DFT results

[DFT-PBEsol] B3NP2 in Imm2, +2% biaxial strain parallel to (100): atomic volume = 9.9 Å³ per atom